{"compound": "Y4Sb3Te", "space_group": "Cmmm", "method": "GGA-PBEsol", "ΔEf [eV atom⁻¹]": -1.28}